Simulation summary

r2SCAN+U run on RbFeO2 [I-42d] finished: formation energy = -1.78 eV per atom
PBEsol run on rhombohedral HfTaC2 [R-3m] finished: formation energy = -0.88 eV per atom
optB86b-vdW run on monoclinic O2H5Cl [C2/m], nonmagnetic calculation finished: formation energy = -0.97 eV per atom
r2SCAN+rVV10 run on rhombohedral Mg2WTe2Cl4 [R3m] finished: formation energy = -1.50 eV per atom
PBE run on trigonal Cs2ThCl6 [P-3m1] finished: formation energy = -2.23 eV per atom; vs measured: formation enthalpy -508.7 kcal/mol (298 K, solution calorimetry)
optB86b-vdW run on PbSnF6 [R-3] finished: formation energy = -2.55 eV per atom
PBE run on rhombohedral LuBiBr6 [R3] finished: formation energy = -1.31 eV per atom
r2SCAN+D4 run on orthorhombic PBr2Cl [Pnma] finished: formation energy = -0.55 eV per atom